{"compound": "Al9Si2O16(BO3)", "space_group": "Cm", "method": "r²SCAN", "remark": "signs depend on the cell's orientation", "piezoelectric charge coefficient d11 [pC/N]": -3.0, "piezoelectric charge coefficient d12 [pC/N]": 1.5, "piezoelectric charge coefficient d13 [pC/N]": -0.2, "piezoelectric charge coefficient d15 [pC/N]": -3.6, "piezoelectric charge coefficient d24 [pC/N]": -0.5, "piezoelectric charge coefficient d26 [pC/N]": -0.2}
{"compound": "AgZn3GaS5", "space_group": "P1", "method": "r²SCAN", "remark": "signs depend on the cell's orientation", "piezoelectric charge coefficient d11 [pC/N]": -2.4, "piezoelectric charge coefficient d12 [pC/N]": 1.6, "piezoelectric charge coefficient d13 [pC/N]": 1.5, "piezoelectric charge coefficient d14 [pC/N]": 0.0, "piezoelectric charge coefficient d15 [pC/N]": -0.1, "piezoelectric charge coefficient d16 [pC/N]": -0.1}
{"compound": "LiMoP2O7", "space_group": "P21", "method": "r2SCAN+U and HSE06", "remark": "signs depend on the cell's orientation", "piezoelectric charge coefficient d34 [pC/N]": -2.0, "piezoelectric charge coefficient d36 [pC/N]": -0.5}
{"compound": "ordered Sn0.75Ge0.25Se", "space_group": "Pm", "method": "r2SCAN+rVV10 and r2SCAN", "remark": "signs depend on the cell's orientation", "piezoelectric charge coefficient d11 [pC/N]": 13.9, "piezoelectric charge coefficient d12 [pC/N]": -3.7, "piezoelectric charge coefficient d13 [pC/N]": -3.7, "piezoelectric charge coefficient d15 [pC/N]": -2.5, "piezoelectric charge coefficient d24 [pC/N]": -1.2, "piezoelectric charge coefficient d26 [pC/N]": 7.4}
{"compound": "SrLaTa2O3N3", "space_group": "P1", "method": "r²SCAN", "remark": "signs depend on the cell's orientation", "piezoelectric charge coefficient d31 [pC/N]": -8.5, "piezoelectric charge coefficient d32 [pC/N]": -8.8, "piezoelectric charge coefficient d33 [pC/N]": 43.9, "piezoelectric charge coefficient d34 [pC/N]": 0.9, "piezoelectric charge coefficient d35 [pC/N]": -3.1, "piezoelectric charge coefficient d36 [pC/N]": -2.7}
{"compound": "MnInAlTe4", "space_group": "I-4", "method": "r2SCAN+rVV10 and PBEsol+U", "remark": "signs depend on the cell's orientation", "piezoelectric charge coefficient d14 [pC/N]": -3.5, "piezoelectric charge coefficient d15 [pC/N]": 0.9, "piezoelectric charge coefficient d31 [pC/N]": 1.2, "piezoelectric charge coefficient d36 [pC/N]": -6.4}
{"compound": "Ti3Ni4Bi2Sb2", "space_group": "I-42m", "method": "r²SCAN", "remark": "signs depend on the cell's orientation", "piezoelectric charge coefficient d14 [pC/N]": -7.6, "piezoelectric charge coefficient d36 [pC/N]": -7.4}
{"compound": "KYGeS4", "space_group": "P21", "method": "r2SCAN+rVV10 and r2SCAN", "remark": "signs depend on the cell's orientation", "piezoelectric charge coefficient d14 [pC/N]": -1.3, "piezoelectric charge coefficient d16 [pC/N]": -3.7, "piezoelectric charge coefficient d21 [pC/N]": 1.6, "piezoelectric charge coefficient d22 [pC/N]": 3.8, "piezoelectric charge coefficient d23 [pC/N]": -4.3, "piezoelectric charge coefficient d25 [pC/N]": 1.0}